When a neutral N vacancy in Ti3MoN4 (space group I-43m) (N-rich) is calculated with DFT (r2SCAN), the formation energy E_f is 1.48 eV.

When a neutral missing O atom (VO) in Ba3Ta5O15 (space group P4/mbm) (O-rich growth conditions) is calculated with DFT (r2SCAN), the formation energy E_f is 6.28 eV.

We ran DFT (r2SCAN) on a neutral missing Cd atom (VCd) in Ba2CdAs2 (space group Cmc2_1) (Cd-rich growth conditions) and found that its formation energy E_f is 2.13 eV.

When a neutral Ag vacancy in Ba2AgBiTe (space group P63/mmc) (Ag-rich) is calculated with r²SCAN+rVV10, the formation energy E_f is 0.28 eV.

When a neutral missing O atom (VO) in Zr15GeO32 (space group I-42m) (O-rich growth conditions) is calculated with DFT (r2SCAN), the formation energy E_f is 4.20 eV.

When a neutral O vacancy in BiReO4 (space group C2/c) (O-rich) is calculated with DFT (r2SCAN), the formation energy E_f is 3.75 eV.

When a neutral Fe vacancy in Fe7Al2Si4 (space group P6/mmm) (Fe-rich) is calculated with DFT (r2SCAN), the formation energy E_f is 0.19 eV.

When a neutral missing O atom (VO) in zircon-type ScAsO4 (space group I4_1/amd) (O-rich growth conditions) is calculated with r²SCAN0, the formation energy E_f is 2.88 eV.

We ran r²SCAN+rVV10 on a neutral Te vacancy in Sr8SiBi2Te3 (space group C2) (Te-rich) and found that its formation energy E_f is 4.52 eV.

When a neutral missing Zn atom (VZn) in ordered chalcopyrite ZnSnP2 (Zn-rich growth conditions) is calculated with DFT (r2SCAN), the formation energy E_f is 3.29 eV.

When a neutral missing N atom (VN) in Ta17SbN30 (space group Amm2) (N-rich growth conditions) is calculated with DFT (r2SCAN), the formation energy E_f is 1.88 eV.

We ran r²SCAN+rVV10 on a neutral missing Ag atom (VAg) in AgIn2GaTe3Se2 (space group P1) (Ag-rich growth conditions) and found that its formation energy E_f is 0.81 eV.

When a neutral missing Co atom (VCo) in CoPt2Al6 (space group Immm) (Co-rich growth conditions) is calculated with DFT (r2SCAN), the formation energy E_f is 1.41 eV.

We ran DFT (r2SCAN) on a neutral missing N atom (VN) in Be4ThN4 (space group I4_1/amd) (N-rich growth conditions) and found that its formation energy E_f is 3.96 eV.

We ran DFT (r2SCAN) on a neutral O vacancy in AgAl11O17 (space group P63/mmc) (O-rich) and found that its formation energy E_f is 5.80 eV.

When a neutral missing Fe atom (VFe) in Fe3NiAl4 (space group P4/mmm) (Fe-rich growth conditions) is calculated with DFT (r2SCAN), the formation energy E_f is 0.50 eV.

We ran DFT (r2SCAN) on a neutral missing N atom (VN) in ordered Hf14.5Ti0.5O16N9 (space group Cm) (N-rich growth conditions) and found that its formation energy E_f is 4.86 eV.

We ran r²SCANh on a neutral missing Te atom (VTe) in Sr5Ge2Te2 (space group Cmce) (Te-rich growth conditions) and found that its formation energy E_f is 4.62 eV.

We ran DFT (r2SCAN) on a neutral N vacancy in Sr12GeAs3N4 (space group Im-3) (N-rich) and found that its formation energy E_f is 0.50 eV.

When a neutral missing N atom (VN) in KB4C2N3 (space group Cmcm) (N-rich growth conditions) is calculated with DFT (r2SCAN), the formation energy E_f is 6.92 eV.

When a neutral missing Cu atom (VCu) in Ag2CuNbTe4 (space group P-42m) (Cu-rich growth conditions) is calculated with DFT (r2SCAN), the formation energy E_f is 1.05 eV.

When a neutral missing O atom (Va_O) in quadruple perovskite YCu3V4O12 (O-rich growth conditions) is calculated with DFT (r2SCAN), the formation energy E_f is 3.88 eV.

When a neutral Se vacancy in Ca11LaCd10As9Se9 (space group Cm) (Se-rich) is calculated with r²SCAN+rVV10, the formation energy E_f is 5.19 eV.

When a neutral missing N atom (VN) in CmBN2 (space group R-3c) (N-rich growth conditions) is calculated with DFT (r2SCAN), the formation energy E_f is 4.44 eV.

We ran DFT (r2SCAN) on a neutral missing Al atom (VAl) in YAl3C3 (space group R3m) (Al-rich growth conditions) and found that its formation energy E_f is 5.14 eV.

When a neutral missing Sc atom (VSc) in La8Sc8SbAsSe12S8Br2 (space group P1) (Sc-rich growth conditions) is calculated with DFT (r2SCAN), the formation energy E_f is 3.98 eV.

We ran hybrid DFT (HSE06) on a neutral missing O atom (VO) in Gd2Ge2O7 (space group P4_12_12) (O-rich growth conditions) and found that its formation energy E_f is 3.80 eV.

We ran r²SCAN+rVV10 on a neutral O vacancy in Fe2TeO6 (space group P42/mnm) (O-rich) and found that its formation energy E_f is 2.70 eV.

When a neutral missing Mo atom (VMo) in Sc2Mo3O12 (space group P2/c) (Mo-rich growth conditions) is calculated with DFT (r2SCAN), the formation energy E_f is 11.82 eV.

We ran DFT (r2SCAN) on a neutral missing Al atom (VAl) in Ca7CuAl17Se32 (space group P1) (Al-rich growth conditions) and found that its formation energy E_f is 0.00 eV.

We ran DFT (r2SCAN) on a neutral missing Cu atom (VCu) in KCuS (space group Pnma) (Cu-rich growth conditions) and found that its formation energy E_f is 1.36 eV.

When a neutral O vacancy in AlAsO4 (space group P-1) (O-rich) is calculated with DFT (r2SCAN), the formation energy E_f is 2.01 eV.